Crystal	Symmetry	Case	Method	Remark	Result
wurtzite BeO	P63mc	C on O's site	r2SCAN with HSE06 band edges	an unsure finite-size correction; the carriers may be the host's own; a charge may not be stable; the host's gap may be too narrow	trap level Et − Ev (4+/6+) 0.70 eV; trap depth Ec − Et (4+/6+) 8.87 eV
monoclinic HfO2	P21/c	C on O's site next to Si on Hf's site, charge +1, spin 1/2, on the O site with 4 Hf at a mean 2.20 Å, about C1 symmetry, nucleus: O with 1 C at 1.44 Å and 3 Hf at 2.12 to 2.37 Å, 1.44 Å from the atom with the most spin	DD-PBE0 on HSE06 geometries	this charge is never the stable one	isotropic part of the ¹⁷O hyperfine tensor -12.6 MHz; ¹⁷O axial hyperfine parameter b with A∥ = a + 2b -19.1 MHz; quadrupolar coupling constant χ of oxygen-17 -7.30 MHz; spin density integrated over the atom's Voronoi cell 0.107 electrons
fluorinated anatase TiO2(101), with 5.2 terminal F and 5.2 bridging F per nm²	-	surface Ti atom (bonded to 5 O and F; 2.8 Å below the surface's top heavy atom; one of 6 alike)	r2SCAN on r2SCAN+rVV10 geometries	-	ground-state q_Bader(Ti) 2.34 e; QTAIM charge of Ti in the presence of the core hole, including the hole's charge 2.13 e
N2O on α-cristobalite SiO2 (101) with 4.9 CH3 groups bonded to Si per square nanometre	-	coverage 0.61 per nm², intact	rev-vdW-DF2//r2SCAN+rVV10	not checked against measurements; at best metastable, as a reacted form is lower in r2SCAN+rVV10	adsorbate binding energy Eb (more negative = stronger binding) -0.19 eV